| formula | case | functional | equilibrium length of the product's new Si-F bond [Å] | equilibrium length of the product's new O-H bond [Å] |
|---|---|---|---|---|
| α-cristobalite SiO2(101) slab terminated with F at an areal density of 4.9 nm⁻² | etch step (*O)2SiF2 + HF(g) + HF(g) → (*O)SiF3 + *OH + HF(g) (HF breaking the Si-O back bond, with a second HF as the proton's relay; once the site has reacted with 1 HF), 1.63 nm² slab model | r2SCAN+rVV10 | 1.58 | 0.96 |